DFT results

In-Zn-O in the amorphous phase (In:Zn at. ratio 5:1), In atom (with a share of the trapped electrons; neighbours O at 2.14, 2.16, 2.20 and 2.34 Å; nearest metal In at 3.08 Å; 3.84 Å from the defect) at interstitial H (charge -1; as a hydroxyl; nearest metals In at 2.7 Å, In at 2.8 Å, In at 2.8 Å, In at 2.8 Å and In at 2.9 Å) by LAK on r²SCAN geometries (remark: such values missed their lab check, which had only other elements; a learned potential made the glass; metals trap two of the electrons, and in HSE06 such forms are almost never as stable as charge +1; includes a lasting rearrangement of the glass) → indium-115 quadrupolar coupling C_Q 161 MHz, ηQ 0.41
InAl7N8 (Cm), germanium-for-indium substitution (GeIn), an ordered alloy by DFT-r2SCAN → nearest-neighbour Ge–N distance, charge state +1 1.88 Å, Ge displacement from the ideal lattice site, charge state +1 0.02 Å
clean monoclinic HfO2(-111) surface, ligand transfer O* + SOCl2 → O-SOCl* + Cl*, which hands Cl to a top Hf atom (originally bonded to 6 O), 1.31 nm² cell by r²SCAN+rVV10 (remark: not checked against measurements) → E_ads of the reactant prior to reaction (more negative = stronger binding) -1.31 eV
amorphous In-Ga oxide (In:Ga = 3:1), O atom (neighbours In at 2.12 Å (which has 6 O), In at 2.17 Å (5 O), In at 2.26 Å (6 O), In at 2.27 Å (5 O); 2.76 Å from the defect) at an O vacancy (charge +2; the missing O was bonded to 2 In and 1 Ga; nearest metals In at 2.4 Å, In at 2.5 Å, Ga at 3.0 Å, In at 3.2 Å and Ga at 3.4 Å) by DFT-r2SCAN (remark: such values missed their lab check; a learned potential made the glass) → NQCC C_Q for ¹⁷O 2.48 MHz, ηQ 0.65
CH2CN adsorbate on the Ni/Si-terminated NiSi(111) slab with a pre-existing Si adlayer of 13.0 atoms nm⁻², 1.16 nm² cell by rev-vdW-DF2 → shortest C–Si bond length between adsorbate and surface 1.93 Å, shortest N–Si bond length between adsorbate and surface 1.78 Å, C–H bond length in the adsorbate 1.09 Å, C-C bond length of the adsorbed species 1.34 Å, C–N bond length in the adsorbate 1.44 Å
gas-phase reaction AlCl2(OEt) → AlCl2 + OEt by a collision-limit estimate on CCSD(T)//PBE0-D3(BJ) (remark: not checked against measurements) → upper-limit estimate of log10(k∞ / s⁻¹) at T = 200 °C -33.7, upper-limit estimate of log10(k∞ / s⁻¹) at T = 300 °C -24.5, upper-limit estimate of log10(k∞ / s⁻¹) at T = 400 °C -17.9
interstitial Ru in organosilicate glass (SiCOH) with a methyl-to-Si ratio of 1, charge +1, Fermi level at mid-gap, mean over cells' lowest sites by DFT-r2SCAN (remark: not checked against measurements; the glass is a bond-switching model) → solution energy relative to bulk Ru 5.05 eV, solution energy relative to an isolated Ru atom -1.22 eV
pair of neutral Cr and Sn atoms in vacuum, lowest electronic state found, relative to the separate atoms by scalar-relativistic LDA (remark: not checked against measurements) → interaction energy at a separation of 2.2 Å -1.404 eV, interaction energy at a separation of 2.4 Å -2.008 eV
Si substituting for Mo at the coincidence interface of tetragonal MoSi2(110) with TiN(001), one antisite atom per 1.06 nm², matched at 6:12 surface cells, rotated by 1.7°, TiN strained by 2.7% and -3.8% by RPBE (remark: not checked against measurements; an idealized interface, with no sites tried inside the TiN) → segregation energy at the most stable site, relative to a substitutional site in bulk MoSi2 (negative = favorable segregation) -3.39 eV
HCl/a-InGaZnO4 (coverage 1.7 nm⁻², clean starting surface), reaction HCl(g) → HCl(surface, split or whole), 1.16 nm² cell by RPBE//r²SCAN+rVV10 (remark: not checked against measurements; a rebuilt layer, which a real surface needn't reach; one patch of a glass that a learned potential made) → coverage-averaged reaction energy, 0 → this coverage -1.71 eV, mean ΔE_rxn from 0.9 nm⁻² up to this coverage -1.58 eV
a-SiO2 surface, OH coverage 4.1 nm⁻², reaction O-SiH2(NHtBu)* + H2O → O-SiH2(OH)* + tBuNH2 (co-reactant's ligand exchange; following O-H* + SiH2(NHtBu)2 → O-SiH2(NHtBu)* + tBuNH2; the grafted Si is bonded to one O of the surface), 1.45 nm² cell by r²SCAN+rVV10 (remark: one patch of a glass that a learned potential made) → d(Si–O) at the TS (bond formed) 2.87 Å, d(H–O) at the TS (bond formed) 1.91 Å, d(H–N) at the TS (bond formed) 1.33 Å, TS bond length of the shorter of the two O–H bonds that are cleaved 0.97 Å, TS bond length of the longer of the two O–H bonds that are cleaved 1.18 Å, R(Si-N) in the transition-state geometry, bond broken 1.79 Å
a-In–Ga–Zn–O with cation ratio In:Ga:Zn = 1:3:2, O atom (bonded to 1 In and 2 Ga at 1.85 to 2.22 Å), defect-free, quenched sample 2 by r²SCAN with semicore states (remark: such values missed their lab check; a learned potential made the glass) → NQCC C_Q for ¹⁷O 4.95 MHz
hydroxylated (001) face of anatase-phase TiO2 bearing 4.7 terminal OH groups per square nanometer, surface Ti atom (bonded to 5 O, and to O of the adsorbate; 1.6 Å below the adsorbate-free surface's top heavy atom) beside intact adsorbed iPrOH, coverage 0.78 per nm² by HSE06 ΔSCF on r²SCAN+rVV10 geometries (remark: the real surface's full reconstruction is left out; its calibration, in a metal, may not carry over; less sure for a transition metal in a compound) → Ti 2p3/2 core-electron binding energy (CEBE) from the adsorbate-free substrate's vacuum level on a scale anchored to one measured line 463.81 eV
Sr2Nb5O9 (P4/mmm), r2SCAN structure by r²SCAN + Boltzmann transport with a constant mean free path (remark: this method missed its lab check; so anisotropic that a polycrystal's value can lie far from the mean) → apparent carrier concentration from the magnitude of the mean Hall coefficient at 295 K 1.93 ×10²² cm⁻³, μH/λ at 295 K (mean free path λ in nm) 1.08 cm2/V·s
free-standing (0001) film of 5 cation layers cut from layered hexagonal (P63/mmc) GaN, indexed on a 3.3 × 3.3 × 4.7 Å cell, bare by r²SCAN+rVV10 (remark: not checked against measurements) → effective coordination number (ECN) in cation layer 1 from the surface, top and bottom averaged 3.4, effective coordination number (ECN) in cation layer 2 from the surface, top and bottom averaged 3.5, effective coordination number (ECN) in cation layer 3 from the surface, top and bottom averaged 3.5
a-Si3N4 with 4.3 NH2/nm² and 4.3 NH/nm², reaction [C2H3O2]* + Hf(OiPr)4 → OiPr* + [C2H3O2]Hf(OiPr)3 (Hf(OiPr)4 = tetraisopropoxohafnium) at a full inhibitor layer of acetic acid (bound by AcOH + NH2* → C2H3O2* + NH3; 4.3 per nm²), 1.16 nm² cell, gas at 10 Pa by transition-state theory on ωB97M-V//r²SCAN+rVV10 (remark: not checked against measurements; crowded by its periodic images; its edge-sharing tetrahedra may be unusually reactive; one patch of a glass that a learned potential made; the slab has a lower form; with estimated vibrations) → log10(k/s⁻¹) from the adsorbed state at 250 °C -8.9
pair of neutral Ne and Tc atoms in vacuum, lowest electronic state found, classical scattering by the repulsive part of the potential, by centre-of-mass energy by scalar-relativistic MP2 (remark: not checked against measurements) → σMT(E = 100 eV) 3.13 Å², σMT(E = 300 eV) 1.78 Å², σMT(E = 1000 eV) 0.908 Å², σMT(E = 3000 eV) 0.424 Å²
bare CoSi2(111) slab with a Si-Co-Si top trilayer, H2 adsorbed, 1.10 nm² cell by transition-state theory on optB88-vdW//r²SCAN+rVV10 (remark: not checked against measurements) → log10 of the rate coefficient for molecular desorption in s⁻¹ at 150 °C 11.0, log10 of the rate coefficient for molecular desorption in s⁻¹ at 250 °C 11.0, log10 of the rate coefficient for molecular desorption in s⁻¹ at 350 °C 11.0, log10 of the rate coefficient for molecular desorption in s⁻¹ at 450 °C 11.0
cubic diamond (carbon), substitutional rhenium impurity (ReC) by DFT-HSE06 (remark: not converged with the cell's size; spin-orbit coupling matters here, and is left out; less sure for a partly filled d or f shell; the host's gap may be too narrow) → (0/-) CTL above the VBM 3.21 eV, (0/-) CTL below the CBM 2.09 eV
gas-phase silylation reaction SiF4 + Si2H6 → SiH3SiF3 + SiH3F by ωB97X-D3(BJ) → Si-Si distance (new bond in the first product) 2.32 Å, Si-Si Mayer bond order (new bond in the first product) 0.94, net atomic charge on the first product's reaction-site Si from Hirshfeld population analysis 0.49 e, interatomic distance R(Si-F) of the newly created bond in the second product 1.61 Å, Si-F Mayer BO (bond formed, product 2) 1.06, charge on the silicon centre in the second product by Hirshfeld partitioning 0.43 e
Ga-Zn-O in the amorphous phase (Ga:Zn at. ratio 5:1), O atom (bonded to 3 Ga; 3.10 Å from the defect) at interstitial H (charge +1; as a hydroxyl; nearest metals Ga at 2.3 Å, Ga at 2.4 Å, Zn at 2.4 Å, Ga at 2.7 Å and Ga at 2.8 Å) by DFT-r2SCAN (remark: not checked against measurements; a learned potential made the glass; without the cell's charged background, about 0.2 eV higher per unit of positive charge; with the core hole its sign may differ) → O 1s binding energy shift in the initial-state approximation, relative to the O mean in the pristine film 0.64 eV, change in the atom's initial-state O 1s binding energy on introducing the defect -0.09 eV
ZrO2:Sc (Pca2₁, 12.5% cation-site substitution, 3.12% of O sites vacant for charge balance), stress-free, one quasi-random Zr28Sc4O62 cell, uniform polarization reversal with oxygen crossing the cation planes, through Pbcm by DFT-r2SCAN (remark: not checked against measurements; the polar phase is strongly distorted) → ferroelectric switching barrier 173.3 meV per formula unit, energy of the switched state relative to the initial state, with the dopant sites unchanged 12.5 meV per formula unit, c-axis spontaneous polarization, half the polarization change on switching 75.3 μC cm⁻²
single Ni atom on free-standing monolayer 1H-MoSe2 with one Se of the top layer substituted by O by HSE06+rVV10 on r²SCAN+rVV10 geometries (remark: the same calculation in r2SCAN+rVV10 missed its lab check; the path crosses beside the opening) → ETS (through-sheet penetration, free atom = 0) -0.62 eV, energy change from an adatom on the pristine sheet to the transition state for crossing the sheet 1.35 eV
clean Ge(001)-(2×1) surface, reaction C2H2(g) → C2H2* (addition to dangling bonds; one C atom bonds to each site) at neighbouring atoms of two dimers in one row (bare Ge and bare Ge), 2.56 nm² cell by r²SCAN+rVV10 → ΔZPE‡ (transition state minus adsorbed state) -0.01 eV, zero-point correction to ETS, with the separated reactants as the zero of energy 0.01 eV, ZPE correction to the adsorption energy of the unreacted adsorbed state 0.02 eV, change in zero-point energy from the separated reactants to the product 0.10 eV
Mg-substituted wurtzite ZnO (50% of all cation sites) with neighboring c-plane cation layers filled one by one, stress-free, Zn24Mg24O48 cell by DFT-r2SCAN (remark: the same calculation in r2SCAN+rVV10 missed its lab check) → ordinary component of the high-frequency dielectric tensor, E ⊥ c 3.46, ion-clamped dielectric constant parallel to c 3.40
reaction RuCp2(g) + 9 O2(g) → Ru(s) + 8 CO2(g) + 2 CO(g) + 5 H2(g) by ωB97M-V with measured sublimation enthalpies (remark: this method missed its lab check) → 298 K reaction enthalpy -36.51 eV
pentatitanium trisilicide (Ti5Si3) (P6_3/mcm), silicon antisite on the titanium site (SiTi), site of multiplicity 6 and symmetry m2m by RPBE + dilute-defect thermodynamics with r²SCAN vibrations (remark: not checked against measurements) → log10 of the equilibrium defect site fraction (per lattice site) at 400 °C, on-stoichiometry -28.3, log10 ceq (per lattice site) at 400 °C, Si-rich by 0.2 at.% -15.2, log10 ceq (per lattice site) at 400 °C, Ti-rich by 0.2 at.% -36.4
Ti(OiPr)4 adsorbed on Mo(110), with half a layer of O in threefold hollows (2×1), coverage 0.55 per nm², intact by rev-vdW-DF2 (remark: not checked against measurements; at best metastable, as a reacted form is lower in r2SCAN+rVV10) → E_ads (negative for stable adsorption) -2.14 eV
ionizing collision of an electron with a free AsOI2 molecule producing AsI2 + O⁺ + 2e by r²SCAN-D4//ωB97X-D3(BJ) (remark: not checked against measurements) → reaction threshold energy from thermochemistry at 0 K 17.35 eV
HfO2:Ba (Pca2₁, 3.12% cation-site substitution, 1.56% of O sites vacant for charge balance), (111) film at -2% biaxial strain, one quasi-random Hf31BaO63 cell, uniform polarization reversal through the tetragonal structure by r²SCAN+rVV10 (remark: the tetragonal structure is no minimum here, so the path may pass by others) → V/N_cation at the transition state 33.10 Å³, theoretical band-gap energy (at the transition state) 4.13 eV
wurtzite Ga0.75Sc0.25N with Y on 12.5% of the cation sites, stress-free, one quasi-random Ga30Sc12Y6N48 cell, single domain by DFT (LDA) (remark: not checked against measurements) → piezoelectric coefficient e33 2.41 C/m2, piezoelectric coefficient e31 -0.67 C/m2, piezoelectric coefficient e15 -0.28 C/m2, piezoelectric stress constant e31,f of a clamped thin film -2.23 C/m2
bare (110) face of tungsten, reaction Mo(CO)6 → Mo(CO)5* + CO* at a full inhibitor layer of ethanol (bound by EtOH → C2H5O* + ½ H2; 6.7 per nm²), less one molecule per cell,, 1.48 nm² cell, gas at 10 Pa by transition-state theory on optB88-vdW//r²SCAN+rVV10 (remark: not checked against measurements; from a constrained structure, not a true saddle; other bonds change too; the inhibitors move aside, over an unknown barrier; the reference layer relaxed to a lower form; the top may be a constrained point on the way into the layer; with estimated vibrations) → log10(k_rev/s⁻¹) at 250 °C -16.6